Simulation summary

ScPb2BiO6 [Fm-3m], lattice parameters set to ScPb2TaO6 values; DFT (r2SCAN); mean electron effective mass 0.39 m_e